Calculated properties

compound, symmetry, case, experiment, method, result
bismuth(III) oxyiodide, -, "sheet, εxx = +3%, other strain components zero, x ∥ shortest lattice vector", -, DFT (LDA), EA 5.12 eV
germanium, -, -, bulk modulus 77 GPa (298 K), GFN1-xTB (tight binding), bulk modulus B 69 GPa
orthorhombic Cd4S3Se, Pmm2, -, -, DFT-PBE, min. optical phonon freq. at Γ (imag. as negative) 41.76 cm^-1
rhombohedral SnGeSe2, R-3m, "+1% (0001) biaxial strain, out-of-plane dimension fixed", -, DFT-PBE, strain energy Es 1.883 meV atom⁻¹; mean in-plane stress (negative in compression) 1.162 GPa